Crystal	Space group	Theory	Result
AlB2-type YB2	-	r2SCAN+SOC	density of states within about 0.4 eV of the Fermi energy 0.296 states/eV per atom; unscreened plasma energy averaged over polarisation directions 5.218 eV; unscreened plasma energy in the basal plane 5.406 eV; ωp ∥ c 4.819 eV; directionally averaged resistivity–mean free path product 12.19 10⁻¹⁶ Ω m²; in-plane ρλ product 11.16 10⁻¹⁶ Ω m²
Ta2VTiO8	Imm2	r2SCAN	density of states within about 0.4 eV of the Fermi energy 0.291 states/eV per atom; degree of spin polarisation around EF 88.05 %; highest zone-center phonon frequency of the computed cell 803.2 cm-1; maximum local spin moment 1.959 μ_B; energy relative to the composition-weighted average of TiTaO4 and VTaO4 in their I41md forms -8.861 meV/atom
Sn2CuCo	P-3m1	HISS	density of states within about 0.4 eV of the Fermi energy 0.398 states/eV per atom
AlB2-type LuB2	P6/mmm	r2SCAN+SOC	density of states within about 0.4 eV of the Fermi energy 0.256 states/eV per atom
Bi6Zr2HfCa3	C2/m	OFR2	density of states within about 0.4 eV of the Fermi energy 0.294 states/eV per atom
Mg5CdZn4Sn2	I4/mmm	r2SCAN+rVV10	density of states within about 0.4 eV of the Fermi energy 0.344 states/eV per atom
Al4Nb3Ti	Pm	AM05	density of states within about 0.4 eV of the Fermi energy 0.647 states/eV per atom
δ-Al3Ni2	-	LDA	density of states within about 0.4 eV of the Fermi energy 0.277 states/eV per atom